| formula | space group | theory | remark | formation energy [eV/atom] |
|---|---|---|---|---|
| Cd1 S4 Se1 Zn4 | R3m | DFT-PBEsol | - | -0.7 |
| scandium aluminum indium nitride Sc$_2$AlInN$_4$ | Fmmm | PET-OMat-S (machine-learned potential) | - | -1.1 |
| indium copper sulfide InCuS | Cmme | DFT (LDA) | - | 0.0 |
| Cd1 S4 Se2 Zn5 | P3m1 | DFT-PBE | - | -0.7 |
| indium gallium antimonide InGa$_2$Sb$_3$ | R3 | MACE-MPA-0 (machine-learned potential) | - | -0.1 |
| I1 Mg1 S2 Sc1 | I$\bar{4}$m2 | MS2 | doubtful: it includes the strain energy of another functional's geometry | -1.5 |
| Sr2TiSnO6 | Fm-3m | DFT-PBE | - | -2.7 |
| Sr2ZrSnO6 | P4/mcc | MACE-MPA-0 (machine-learned potential) | - | -2.9 |